Calculated properties

With DD-PBE0 on HSE06 geometries, we obtain for a pair made of the hydrogen interstitial and a zirconium dopant on an aluminum site (Hᵢ–Zr_{Al}) in sapphire (aluminum oxide) (charge -1, spin 1/2, about C1 symmetry, nucleus: Al with 6 O at 1.85 to 2.01 Å, 3.44 Å from the atom with the most spin) a ²⁷Al nuclear quadrupole coupling constant (NQCC) of -5.64 MHz and a Voronoi atomic spin population ρ of 0.003 electrons.